Simulation summary

Calculations on CH3F/MoSi2(110) (tetragonal phase, Mo/Si-terminated) with rev-vdW-DF2 (remark: this method missed its lab check) yield a ΔE_ads (negative for stable adsorption) of -0.42 eV and a formation energy taking CH4(g), HF(g) and H2(g) as reference states of 0.69 eV.